Compound & System & Functional & Remark & Result \\
\hline
bare Ru(0001) & P atom (bonded to 3 O and C) of intact adsorbed BuPO3H2, coverage 0.63 per nm² & PBEsol ΔSCF on r2SCAN+rVV10 geometries & not checked against measurements & core-level P 2p3/2 binding-energy shift (relative to P bonded to 3 O and C in gaseous BuPO3H2, after adding the adsorbate-free surface's work function) -0.32 eV \\
clean Cu(100) & P atom (bonded to 3 H, and to Cu of the surface) of intact adsorbed PH3, at a coverage of 0.99/nm² & PBEsol ΔSCF on r2SCAN+rVV10 geometries & not checked against measurements & core-level P 2p3/2 binding-energy shift (relative to P bonded to 3 H in gaseous PH3, after adding the adsorbate-free surface's work function) -1.38 eV \\